DFT results

crystal, case, theory, remark, "log10(r_net / s⁻¹) per site at 150 °C, competing reactions neglected", "log10(r_net / s⁻¹) per site at 250 °C, competing reactions neglected", "log10(r_net / s⁻¹) per site at 350 °C, competing reactions neglected"
clean (111) facet of Cu, "reaction [Cl]* + Hf(NMe2)4 → NMe2* + [Cl]Hf(NMe2)3 (Hf(NMe2)4 = tetrakis(dimethylamido)hafnium) at a full inhibitor layer of trichloro(propyl)silane (bound by Si(nPr)Cl3 → SiC3H7Cl2* + Cl*; 2.0 per nm²), 1.48 nm² surface unit cell, gas-phase pressure of 10 Pa", transition-state theory on optB88-vdW//r2SCAN+rVV10, "not checked against measurements; from a constrained structure, not a true saddle; the separated products may be too high; with estimated vibrations", -6.6, -6.4, -6.2